DFT results

crystal  case  method  remark  Zn 2p3/2 XPS shift relative to Zn bonded to 2 C in diethylzinc vapor [eV]
AlN(10-10), with one NH2 on each top Al and one H on each top N  Zn atom (in C2H5Zn; bonded to C, and to 2 N of the surface) of the adsorbed product of the step N-H* + ZnEt2 → N-ZnEt* + C2H6, coverage 1.08 per nm²  PBEsol ΔSCF on r2SCAN+rVV10 geometries  not checked against measurements; the product may have lower forms  -2.39